DFT results

Calculations on Ta2NbN3 (P63/mmc) with DFT-PBEsol yield an electronic density of states near the Fermi level (within about 0.4 eV) of 0.272 states/eV per atom.

Calculations on scandium indium telluride (ScInTe2) (R3m) with DFT (r2SCAN) yield an electronic density of states near the Fermi level (within about 0.4 eV) of 0.218 states/eV per atom.

Calculations on a neutral vacancy on the Ni sublattice in hafnium nickel silicide (Hf2NiSi3) (Fmmm) (supercell of 36 atoms) with DFT-PBEsol yield an electronic density of states near the Fermi level (within about 0.4 eV) of 0.274 states/eV per atom.

With optB88-vdW, we obtain for a Cd atom occupying a Pd lattice site in strontium palladium arsenide (SrPdAs) (P6_3/mmc) (substituted fraction x = 1/8) an electronic density of states near the Fermi level (within about 0.4 eV) of 0.486 states/eV per atom.

With DFT-PBEsol, we obtain for a neutral vacancy on the Ta sublattice (site 3 of 3) in Ta-W-Mo compound Ta3W3Mo (Cm) (supercell of 28 atoms) an electronic density of states near the Fermi level (within about 0.4 eV) of 0.702 states/eV per atom.

Calculations on Ga6Ba2SiGe (Amm2) with DFT-PBEsol yield an electronic density of states near the Fermi level (within about 0.4 eV) of 0.271 states/eV per atom.

Calculations on a neutral Au vacancy (4-fold site) in SrAu2Ga2 (P4/nmm) (30-atom cell) with hybrid DFT (HSE06) yield an electronic density of states near the Fermi level (within about 0.4 eV) of 0.392 states/eV per atom.

With AM05, we obtain for the V-Cr-Mo-Al compound V3CrMoAl (I4/mmm) an electronic density of states near the Fermi level (within about 0.4 eV) of 0.857 states/eV per atom.

Calculations on a neutral Al-on-Fe antisite in FeAl5 (I4/mcm) (24-atom cell) with hybrid DFT (HSE06) yield an electronic density of states near the Fermi level (within about 0.4 eV) of 0.269 states/eV per atom.

With r²SCAN+SOC, we obtain for a neutral Zr interstitial in scandium zirconium nitride (ScZr4N) (P-1) (supercell of 36 atoms) an electronic density of states near the Fermi level (within about 0.4 eV) of 0.840 states/eV per atom.

Calculations on a Cd atom occupying a Ga lattice site (8-fold site) in Sr-La-Ga compound SrLaGa2 (P-1) (substituted fraction x = 1/16) with AM05 yield an electronic density of states near the Fermi level (within about 0.4 eV) of 0.878 states/eV per atom.

With HSEsol, we obtain for a neutral B interstitial in Ba3Mg4Au4 (Immm) (33-atom cell) an electronic density of states near the Fermi level (within about 0.4 eV) of 0.477 states/eV per atom.

With DFT-PBEsol, we obtain for the Sr-Cu-Zn-Sn compound Sr2Cu3ZnSn4 (P-4m2) an electronic density of states near the Fermi level (within about 0.4 eV) of 0.355 states/eV per atom.

Calculations on a neutral Ga-on-Pd antisite in CaPtPdGa2 (P4/nmm) (30-atom cell) with AM05 yield an electronic density of states near the Fermi level (within about 0.4 eV) of 0.476 states/eV per atom.

With rev-vdW-DF2, we obtain for Au3CuIn2Sn6 (P-3m1) an electronic density of states near the Fermi level (within about 0.4 eV) of 0.408 states/eV per atom.

With DFT (LDA), we obtain for the Pd-Au compound Pd2Au (I4/mmm) an electronic density of states near the Fermi level (within about 0.4 eV) of 1.284 states/eV per atom.